First-principles data

LaScGe [P4/nmm] was studied in r2SCAN, where its magnetic moment equals 0.58 μB per atom.